crystal & symmetry & functional & bulk modulus K [GPa] \\
\hline
Al5 Cu6 Mn13 Te24 & C222, No. 21 & r²SCAN+rVV10 & 49 \\
Cd1 Pd4 Si3 & Pmn21, No. 31 & r2SCAN & 137 \\
B4As3P & Pmn21 & r2SCAN & 148 \\
Hf1 Mg2 N6 Zr3 & P3m1, No. 156 & r2SCAN & 204 \\
As2TeS2 & P21/c & r²SCAN+rVV10 & 21 \\
Zr6N5 & I4/mmm & r2SCAN & 232 \\
Lu1 O1 Si3 & P-3m1, No. 164 & r²SCAN+rVV10 & 111 \\
Ca1 Hg1 O6 Ti2 & P42/nmc, No. 137 & r2SCAN & 201 \\
KZr5N6 & R-3m & r2SCAN & 182 \\
As1 Ba2 La2 Na1 S4 & C2/m, No. 12 & r2SCAN & 46 \\
Au2 Cu1 Ta1 Te4 & P-42m, No. 111 & r²SCAN+rVV10 & 35 \\
KAsP2O7 & P-1 & r2SCAN & 32 \\